First-principles data

According to r2SCAN meta-GGA, a Ga atom (with a share of the trapped electrons; neighbours O at 1.90, 1.92 and 1.96 Å; nearest metal In at 2.70 Å; 2.69 Å from the defect) at interstitial H (charge -1; as a hydroxyl; nearest metals Zn at 2.4 Å, Zn at 2.4 Å, Ga at 2.7 Å, In at 3.0 Å and Zn at 3.4 Å) in low-density non-crystalline InGaZnO4 (mass density 5.24 g/cm³) (remark: a learned potential made the glass; metals trap two of the electrons, and in HSE06 such forms are almost never as stable as charge +1; includes a lasting rearrangement of the glass) has a change in atomic-sphere s occupancy Δns (same atom, with the defect minus without) of 0.06.